Calculated properties

Formula	Symmetry	Theory	Volume [Å³ per atom]
Ti5B2Te	I4/mcm	r2SCAN	14.4
MgInF6	Fm-3m	r2SCAN	16.4
Ti3TaCo2	P4/mmm	r2SCAN	14.8
Ba3MnMo2O9	C2	r2SCAN+U	13.8
Rb2NpTa3O12	R-3m	r2SCAN	16.4
Cu2NiIrO6	P1	r2SCAN+U	10.2
Ni2RhPt6	C2/m	r2SCAN	14.4
Ti5NbZn4	P4/mmm	r2SCAN	15.9
Hf3CoIr2	Cmmm	r2SCAN	17.0
ordered Na0.5Li0.5NO3	C2/c	r2SCAN	11.2
TiPd6Tl	P4/mmm	r2SCAN	15.7
BaRhSn3	I4mm	r2SCAN	26.6
C16H17NO4SZn	P2_1	r2SCAN+rVV10	9.8
LuBiTe3	R3m	r2SCAN+rVV10	33.6
CeCoO3	Cmcm	r2SCAN+U	11.6
TlCoPuCl6	Cc	r2SCAN+U	30.8
TaVMn2Fe2Ge2	P-4m2	r2SCAN	13.7
BaCu2CrS4	I222	r2SCAN	22.6
Ag3ScF7	Cm	r2SCAN	14.1
Ca4Au3As	I4/mmm	r2SCAN	23.5
PdTi2S4	C2/m	r2SCAN	17.4
Pt6AgZn10	P-31m	r2SCAN	14.8
Ca4PdPt3	P4/mmm	r2SCAN	20.9
Mg3InGaO6	R3m	r2SCAN	11.7